Computed values

When RhPt3Sn [Cmcm] is calculated with r²SCAN, the main component V$_{zz}$ of the EFG tensor at Rh is -4.36 ×10²¹ V/m², the (V$_{xx}$ − V$_{yy}$)/V$_{zz}$ at the Rh site is 0.44, the main component V$_{zz}$ of the EFG tensor at Sn is -1.26 ×10²¹ V/m² and the (V$_{xx}$ − V$_{yy}$)/V$_{zz}$ at the Sn site is 0.67.

When cesium manganese chloride (CsMnCl$_4$) [C2/m] is calculated with r2SCAN+U+rVV10, the calculated band gap is 1.0 eV.

We ran r²SCAN on cerium silicide (Ce$_3$Si$_2$) [P4/mbm] and found that its magnetization is 0.094 T and its spin polarization of the density of states at the Fermi level is 29 %.

We ran r²SCAN on the 193Ir Mössbauer parameters of intermetallic SrIrZnGa$_2$ [P4/mmm] and found that its Ir isomer shift relative to Ir metal is 0.44 mm/s.

When barium copper antimonide (Ba$_3$Cu$_2$Sb$_4$) [C2/m] is calculated with r2SCAN+rVV10, the Ba 5p orbital occupancy per atom is 6.0, the occupied Ba 5p band center relative to the Fermi level is -14.02 eV, the Cu 3d orbital occupancy per atom is 9.8, the occupied Cu 3d band center relative to the Fermi level is -3.19 eV, the Sb 5s orbital occupancy per atom is 1.8 and the occupied Sb 5s band center relative to the Fermi level is -9.46 eV.

When lanthanum bismuth fluoride (LaBiF$_6$) [Amm2] is calculated with r²SCAN, the La 5d orbital occupancy per atom is 0.9, the lanthanum 5d band centre (filled states only, valence band top at zero) is -2.91 eV, the La 4f orbital occupancy per atom is 0.2, the lanthanum 4f band centre (filled states only, valence band top at zero) is -2.12 eV, the Bi 6s orbital occupancy per atom is 1.9 and the bismuth 6s band centre (filled states only, valence band top at zero) is -6.83 eV.

We ran r²SCAN on intermetallic HfMoAl$_6$ [P4/mmm] and found that its optical reflectivity R at 450 nm is 54 %, its optical reflectivity R at 550 nm is 48 %, its optical reflectivity R at 633 nm is 53 % and its optical reflectivity R at 650 nm is 54 %.

We ran r²SCAN on lead copper fluoride (PbCuF$_5$) [C2/c] and found that its electron DOS effective mass is 3.4 m₀, its effective density of states for electrons at T = 300 K is 1.5e+20 per cm³, its energy offset of the next same-spin conduction band is 0.42 eV, its hole eff. mass is 0.69 m₀, its DOS effective mass m*$_{DOS}$ (holes) is 1.1 m₀ and its effective valence band density of states (300 K) is 2.8e+19 per cm³.

We ran r2SCAN+rVV10 on strontium zinc tin selenide (SrZnSnSe$_4$) [Ama2] and found that its elastic stiffness C11 is 55.4 GPa, its elastic stiffness C12 is 21.1 GPa, its elastic stiffness C13 is 23.0 GPa, its elastic stiffness C22 is 65.2 GPa, its elastic stiffness C23 is 20.9 GPa and its elastic stiffness C33 is 84.7 GPa.

When intermetallic Sr$_3$In$_3$Sn$_8$ [Immm] is calculated with r²SCAN, the ε″ (interband, 3 eV) is 14 and the ε″ (interband, 5 eV) is 3.8.

When lithium protactinium nitride (LiPaN$_2$) [I4$_1$/amd] is calculated with r²SCAN, the average Bader charge of Li is 0.88 e, the average Bader charge of Pa is 2.56 e and the average Bader charge of N is -1.72 e.

We ran r2SCAN+U on CeNaP$_2$O$_7$ [Pnma] and found that its average Bader charge of Na is 0.91 e, its average Bader charge of Ce is 2.33 e, its average Bader charge of P is 3.87 e and its average Bader charge of O is -1.57 e.